Calculated properties

| Compound | Symmetry | Case | Theory | Remark | Result |
|---|---|---|---|---|---|
| an N dangling bond (backed by two Si) near the interface of nitrided SiO2 on Si0.75Ge0.25(110) strained to Si | - | 0.3 Å into the amorphous SiO2 from interface 2, total charge 0, reaction: N-H + H′2 → N-H′ + HH′ | HSE06 + transition-state theory with a kT/h prefactor | one path at one site in one model; this method missed its lab check | log10 of the zero-point-corrected forward rate per second (at 125 °C) -26.6; log10 of the zero-point-corrected forward rate per second (at 400 °C) -10.2; log10 of the zero-point-corrected reverse rate per second (at 125 °C) -26.5; log10 of the zero-point-corrected reverse rate per second (at 400 °C) -10.2 |
| product complex of the gas-phase silylation Rh(Me-amd)(CO)2 + Si2H6 → Rh(SiH3)(CO)2 + SiH3N(C(CH3)(NCH3))(CH3) | - | singlet; Me-amd: N,N'-dimethylacetamidinate | ωB97M-V//ωB97X-D3(BJ) | not checked against measurements | enthalpy at 298 K relative to the separated reactants -100.8 kJ/mol |
| m-zirconium dioxide | - | Au atom occupying a Zr lattice site, spin magnetic moments of 1 and 0 μB in charge states -2 and -3, respectively, metastable in charge state -2 | DD-r2SCAN | it has rearranged away from the named sites | mass-weighted displacement ΔQ between the charge states (-2/-3) 16.51 amu^½ Å; largest displacement of an atom between the charge states (-2/-3) 1.10 Å |
| gaseous Ru(allyl)I | - | name: (allyl)iodoruthenium | binary-encounter-Bethe (BEB) theory on G0W0 levels//ωB97X-D3(BJ) | not checked against measurements | total electron-impact ionization cross section at 70 eV 20.2 Å²; total electron-impact ionization cross section at 100 eV 19.1 Å²; total electron-impact ionization cross section at 200 eV 14.8 Å²; total electron-impact ionization cross section at 500 eV 8.52 Å²; total electron-impact ionization cross section at 1000 eV 5.13 Å² |
| ordered Hf0.5Zr0.5O2 | Pc | La atom occupying a Hf lattice site paired with a Sc atom occupying a Hf lattice site, polar orthorhombic phase, Hf and Zr in alternate (001) planes, charge -1, spin 1/2, about C1 symmetry, nucleus: Sc with 7 O at 2.06 to 2.31 Å, part of the defect, 2.1 Å from the atom with the most spin | r2SCAN on HSE06 geometries | this charge is never the stable one | net spin on the atom (in its Voronoi cell) -0.010 electrons |
| a-Ga-Zn-O (cation ratio Ga:Zn = 5:1) | - | O atom (bonded to 3 Ga at 1.80 to 1.93 Å), pristine, quenched model 3 | HSE06 on r2SCAN geometries | such values missed their lab check; a learned potential made the glass | quadrupole coupling C_Q of ¹⁷O 5.58 MHz |
| Zr(NMe2)4 adsorbed on bare MgO(100) | - | 0.71 intact molecules per nm² | r2SCAN+rVV10 | - | deformation energy of the surface 0.69 eV; deformation energy of the adsorbate 1.22 eV; interaction energy of the deformed adsorbate and surface -3.83 eV; nonlocal dispersion term of the adsorption energy -0.89 eV |
| Si–N bond cleavage in SiF3-N(CH3)SiH3 (a cluster model of SiCN) by HF2⁻ in aqueous solution | - | with 3 extra explicit water molecules and 1 M etchant, via an associative route | ωB97M-V/SMD//B3LYP-D4 | this method missed its lab check; ωB97M-V's Si-N barriers are far below those from measured etch rates | Gibbs energy barrier at 25 °C (largest rise from the reactants or any minimum reached first) 28.2 kJ/mol; log10 of the Eyring rate per bond in s⁻¹ (25 °C, 1 mol/L of etchant) 7.9; log10 of the second-order Eyring rate constant per bond in L mol⁻¹ s⁻¹ (25 °C, dilute limit) 7.9 |
| Ge(100)-(2×1), with one H on each dimer atom | - | etch step (*Ge)GeH3 + *Ge-H → *Ge + *Ge + GeH4(g) (GeH4 leaving, with a neighbour's H; once the site has reacted with 2 H2), 1.28 nm² cell | r2SCAN+rVV10 | not checked against measurements; the atom is taken from another neighbour than the equation's | reaction energy (to the separated products, at the best site found) 1.33 eV |
| a-In-Zn-O (cation ratio In:Zn = 5:1) | - | O atom (bonded to 4 In; 3.23 Å from the defect) at an O vacancy holding one H (charge -1; as H on metal; the missing O was bonded to 3 In; nearest metals In at 1.9 Å, In at 2.0 Å, In at 3.4 Å, In at 3.5 Å and Zn at 3.5 Å) | LAK on r2SCAN geometries | such values missed their lab check; a learned potential made the glass; it may ionize in a larger cell; metals trap two of the electrons, and in HSE06 such forms are almost never as stable as charge +1 | quadrupole coupling C_Q of ¹⁷O 2.69 MHz |
| hydroxylated α-Al2O3(1-102) substrate with 4.1 × 10¹⁴ terminal and 4.1 × 10¹⁴ bridging OH groups per cm² | - | C atom (bonded to 3 H and C; 3.3 Å above the adsorbate-free surface's top heavy atom) of intact adsorbed acetylacetone (enol), θ = 0.82 nm⁻² | PBEsol ΔSCF on r2SCAN+rVV10 geometries | not checked against measurements; at best metastable, as a reacted form is lower | core-level C 1s binding-energy shift (relative to C bonded to 3 H and C in gaseous Hacac, 1.50 Å from its heavy neighbour) -0.04 eV |
| zinc blende ZnO with Li on 4.17% of the cation sites and compensating vacancies on 2.08% of the O sites | - | stress-free, one quasi-random Zn46Li2O47 cell | DFT (LDA) | not checked against measurements | energy relative to the wurtzite phase 13.2 meV per formula unit |